DFT results

When GeSi₅ (space group Imm2, #44) is calculated with GGA-PBE, the volume is 20.9 Å³ per atom. We ran DFT-LDA on BN (space group P6̄m2, #187) and found that its mean electron effective mass is 0.86 electron masses. We ran PET-OMAD-S+D3(BJ) (machine-learned potential) on Cu₂ZnSnSe₂S₂ (space group P1, #1) and found that its formation energy is -0.42 eV per atom. We ran DFT-LDA on Ni2TaCo6Al3 (space group Pmm2) and found that its density of states within about 0.4 eV of the Fermi level is 0.874 states/eV per atom, its spin polarisation near the Fermi level is -23.49 % and its largest spin moment on one atom is 1.280 μB.